DFT results

BiAu4Ag in P6/mmm
functional: r2SCAN
Vzz(Au): 3.56 ×10²¹ V/m²
EFG asymmetry parameter η at the Au site: 0.00
magnitude of CQ(Au): 47.1 MHz
highest ν_NQR(Au): 23.5 MHz

IrCo3Hf4 in R-3m
functional: r2SCAN
Vzz(Ir): -2.10 ×10²¹ V/m²
EFG asymmetry parameter η at the Ir site: 0.00
magnitude of CQ(Ir): 41.4 MHz
highest ν_NQR(Ir): 20.7 MHz

AuPtRhTi in I-4m2
functional: r2SCAN
Vzz(Pt): 11.4 ×10²¹ V/m²
EFG asymmetry parameter η at the Pt site: 0.00
Vzz(Au): -18.7 ×10²¹ V/m²
EFG asymmetry parameter η at the Au site: 0.00
magnitude of CQ(Au): 247 MHz
highest ν_NQR(Au): 123 MHz

Ba2Pd4PtBi3 in P-4m2
functional: r2SCAN+rVV10
Vzz(Pt): 5.53 ×10²¹ V/m²
EFG asymmetry parameter η at the Pt site: 0.00

Y2PtGeSi in C2/m
functional: r2SCAN
Vzz(Pt): 23.1 ×10²¹ V/m²
EFG asymmetry parameter η at the Pt site: 0.61

AuLaCaTe3 in C2/m
functional: r2SCAN+rVV10
Vzz(Au): 9.45 ×10²¹ V/m²
EFG asymmetry parameter η at the Au site: 0.89
magnitude of CQ(Au): 125 MHz
highest ν_NQR(Au): 70.2 MHz

LaIrIn2Te in P4/mmm
functional: r2SCAN+rVV10
Vzz(La): -0.41 ×10²¹ V/m²
magnitude of CQ(La): 2.03 MHz
highest ν_NQR(La): 0.435 MHz
Vzz(Ir): 78.3 ×10²¹ V/m²
EFG asymmetry parameter η at the Ir site: 0.00

Li4HgCl6 in Cm
functional: r2SCAN+rVV10
Vzz(Hg): -12.5 ×10²¹ V/m²
EFG asymmetry parameter η at the Hg site: 0.05
magnitude of CQ(Hg): 117 MHz
highest ν_NQR(Hg): 58.7 MHz

Zr2Ti3Ir in P63/mmc
functional: r2SCAN
Vzz(Ir): 26.6 ×10²¹ V/m²
EFG asymmetry parameter η at the Ir site: 0.00
magnitude of CQ(Ir): 525 MHz
highest ν_NQR(Ir): 262 MHz

Ir4CaGe6 in I-42m
functional: r2SCAN
Vzz(Ir): 9.67 ×10²¹ V/m²
EFG asymmetry parameter η at the Ir site: 0.17

Ir2NiCo in C2/m
functional: r2SCAN
Vzz(Ir): 4.22 ×10²¹ V/m²
EFG asymmetry parameter η at the Ir site: 0.29
magnitude of CQ(Ir): 83.3 MHz
highest ν_NQR(Ir): 42.3 MHz

PtRh3Y2Ge4 in P-4m2
functional: r2SCAN
Vzz(Pt): 2.22 ×10²¹ V/m²
EFG asymmetry parameter η at the Pt site: 0.00

Nb14PdPt in Cmmm
functional: r2SCAN
Vzz(Pt): 19.0 ×10²¹ V/m²
EFG asymmetry parameter η at the Pt site: 0.43

PtCoVTa in Pmmm
functional: r2SCAN
Vzz(Ta): 4.23 ×10²¹ V/m²
EFG asymmetry parameter η at the Ta site: 0.24
magnitude of CQ(Ta): 324 MHz
highest ν_NQR(Ta): 69.1 MHz

IrNbHf2 in P4/mmm
functional: r2SCAN
Vzz(Hf): 3.15 ×10²¹ V/m²
magnitude of CQ(Hf): 257 MHz
highest ν_NQR(Hf): 55.1 MHz

Ir2RhMg5 in Pbam
functional: r2SCAN
Vzz(Ir): 10.4 ×10²¹ V/m²
EFG asymmetry parameter η at the Ir site: 0.73
magnitude of CQ(Ir): 206 MHz
highest ν_NQR(Ir): 112 MHz

Au2Pd7Sr3 in R-3m
functional: r2SCAN
Vzz(Au): -25.4 ×10²¹ V/m²
EFG asymmetry parameter η at the Au site: 0.00
magnitude of CQ(Au): 336 MHz
highest ν_NQR(Au): 168 MHz

ZnCa3Sr in P2_1/m
functional: r2SCAN
Vzz(Sr): -2.29 ×10²¹ V/m²
EFG asymmetry parameter η at the Sr site: 0.38
magnitude of CQ(Sr): 16.9 MHz
highest ν_NQR(Sr): 2.79 MHz
Vzz(Zn): 2.35 ×10²¹ V/m²
EFG asymmetry parameter η at the Zn site: 0.95

Pt3RhSc3 in R-3
functional: r2SCAN
Vzz(Pt): 10.7 ×10²¹ V/m²
EFG asymmetry parameter η at the Pt site: 0.27

CuPt2Ni7 in P-1
functional: r2SCAN
Vzz(Pt): -1.96 ×10²¹ V/m²
EFG asymmetry parameter η at the Pt site: 0.94

AuPd3O6 in Cmmm
functional: r2SCAN
Vzz(Au): -19.9 ×10²¹ V/m²
EFG asymmetry parameter η at the Au site: 0.48
magnitude of CQ(Au): 263 MHz
highest ν_NQR(Au): 137 MHz

AuAg2IrBa6 in P2_1/c
functional: r2SCAN
Vzz(Ir): 1.65 ×10²¹ V/m²
EFG asymmetry parameter η at the Ir site: 0.80
magnitude of CQ(Ir): 32.6 MHz
highest ν_NQR(Ir): 17.9 MHz

SrIrCu in Imma
functional: r2SCAN
Vzz(Ir): -18.5 ×10²¹ V/m²
EFG asymmetry parameter η at the Ir site: 0.02

Au2Cu4Pt in I4/mmm
functional: r2SCAN
Vzz(Pt): 8.73 ×10²¹ V/m²
EFG asymmetry parameter η at the Pt site: 0.00